{"formula": "gas-phase dissociative attachment (e + In(OSiH3) → SiH3O + In⁻)", "xc": "B2GP-PLYP-D3(BJ)//ωB97X-D3(BJ)", "remark": "not checked against measurements; an atom's spin-orbit lowering may be too small", "thermochemical onset at 0 K [eV]": 4.31}
{"formula": "gas-phase ion-pair formation e⁻ + Ni(OMe) → Ni⁺ + OCH3⁻ + e⁻", "xc": "PBE0-D3(BJ)//ωB97X-D3(BJ)", "remark": "not checked against measurements; the double hybrid and the other functionals disagree", "thermochemical onset at 0 K [eV]": 9.01}
{"formula": "the gas-phase dissociative electron attachment e⁻ + Ti(SH)3 → Ti(SH)2 + SH⁻", "xc": "ωB97M-V//ωB97X-D3(BJ)", "remark": "not checked against measurements", "thermochemical onset at 0 K [eV]": 1.01}
{"formula": "gas-phase dissociative ionization e⁻ + Nb(O)Me → NbMe + O⁺ + 2 e⁻", "xc": "B2GP-PLYP-D3(BJ)//ωB97X-D3(BJ)", "remark": "not checked against measurements", "thermochemical onset at 0 K [eV]": 21.45}
{"formula": "gas-phase dissociative ionization e⁻ + SnCl2(py) → SnCl2⁺ + pyridine + 2 e⁻", "case": "py: pyridine", "xc": "B2GP-PLYP-D3(BJ)//ωB97X-D3(BJ)", "remark": "not checked against measurements", "thermochemical onset at 0 K [eV]": 11.05}
{"formula": "gas-phase dissociative electron attachment e⁻ + Zr(MeCp)2Me(OMe) → Zr(MeCp)2(OMe)⁻ + CH3", "xc": "PBE0-D3(BJ)//ωB97X-D3(BJ)", "remark": "not checked against measurements", "thermochemical onset at 0 K [eV]": 2.35}
{"formula": "gas-phase dissociative ionization e⁻ + SiMeI3 → SiMeI2⁺ + I + 2 e⁻", "xc": "B2GP-PLYP-D3(BJ)//ωB97X-D3(BJ)", "remark": "not checked against measurements", "thermochemical onset at 0 K [eV]": 9.94}
{"formula": "gas-phase DEA reaction WO2F2 + e⁻ → WO2F⁻ + F", "xc": "CCSD(T)//ωB97X-D3(BJ)", "remark": "not checked against measurements", "thermochemical onset at 0 K [eV]": 3.43}